First-principles data

Within rev-vdW-DF2, on Mo(111), the step SiHOC(CH₃)(CHC(CH₃)(O))(a) → acac(a) + SiH(a) (acac: acetylacetonate) (remark: this method missed its lab check; the barrier may be far too high, as the path may not begin at the reactant's lowest pose; no saddle, as the path falls straight to the products) is found to have an energy of the proposed path's top above the adsorbed reactant of 0.42 eV.